First-principles data

1. YLuAl6 (space group P-6m2): r2SCAN+SOC (remark: doubtful) N(E) within ~0.2 eV of E_F 0.305 states/eV per atom